aniline adsorbed on a free monolayer of h-BN (undissociated, 0.74 molecules/nm²) was studied in r2SCAN+rVV10, where its net Bader charge of the adsorbate equals 0.02 e and its adsorption-induced change in vacuum level, ΔE_vac equals 0.20 eV.
Within rev-vdW-DF2, Mo(PF₃)₂_ads on molybdenum (110) (remark: some starts fell apart, so it may be short-lived) is found to have a net Bader charge of the adsorbate of -0.67 e, a work function change upon adsorption at one adsorbate per 1.12 nm² of 0.21 eV and a wavenumber of the stiffest harmonic adsorbate mode of 784 1/cm.
Within r2SCAN+rVV10, SiF4 adsorbed on bare CoSi2(111), ending in a Si-Co-Si trilayer (coverage 0.91 per nm², intact) (remark: at best metastable, as a reacted form is lower in r2SCAN+rVV10) is found to have a net Bader charge of the adsorbate of -0.05 e and a work function change upon adsorption of 0.00 eV.
atomic H adsorbed on Al/Ni-terminated NiAl(110) precovered with 5.3 CH3 per nm² (surface cell area 0.94 nm²) was studied in rev-vdW-DF2, where its net Bader charge of the adsorbate equals -0.41 e, its adsorption-induced work function change equals -0.05 eV and its wavenumber of the stiffest harmonic adsorbate mode equals 1140 1/cm.